Calculated properties

[AM05] tetragonal SrNiRuGe₂ (I-4m2): formation energy = -0.5 eV atom⁻¹
[RPA@r2SCAN] tetragonal BeOsSn (I4mm): formation energy = 0.0 eV atom⁻¹
[r2SCAN+rVV10] NbSn3S8 (P-3m1) (remark: doubtful: it includes the strain energy of another functional's geometry): formation energy = -0.7 eV atom⁻¹
[HSE06] MnAu3S4 (I-42m) (remark: doubtful): formation energy = 0.0 eV atom⁻¹
[PET-OMat-S (machine-learned potential)] monoclinic Y₄Hf₃ZrBi₄ (C2/m): formation energy = -0.5 eV atom⁻¹
[HSE06] orthorhombic Mg₃ScS₄ (Cmmm): formation energy = -1.6 eV atom⁻¹
[HSE06] rhombohedral BaSrCuGa (R3m): formation energy = -0.2 eV atom⁻¹
[MS0] tetragonal Sc₂Pd₄ZnGa (P4/mmm) (remark: doubtful: it includes the strain energy of another functional's geometry): formation energy = -0.9 eV atom⁻¹
[PBEsol] LaAgPt2Al2 (Cccm): formation energy = -0.8 eV atom⁻¹
[r2SCAN] monoclinic KLaTi₂O₆ (C2/m): formation energy = -3.3 eV atom⁻¹
[PBEsol] rhombohedral ordered AlP₀.₂₅Sb₀.₇₅ (R3m): formation energy = -0.2 eV atom⁻¹
[r2SCAN] SrSc2O4 (Ama2): formation energy = -3.4 eV atom⁻¹
[vdW-DF-C09] tetragonal CuTaAl₆ (P4/mmm) (remark: doubtful: it includes the strain energy of another functional's geometry): formation energy = -0.1 eV atom⁻¹
[PBEsol] monoclinic La₂Fe₂AlSiC (Cm): formation energy = -0.5 eV atom⁻¹
[vdW-DF3-opt1] triclinic Al₂Cl₂IBr₃ (P1): formation energy = -1.4 eV atom⁻¹
[PET-MAD-S 1.6+D3(BJ) (machine-learned potential)] rhombohedral SrGa₂H₆ (R3m): formation energy = -0.1 eV atom⁻¹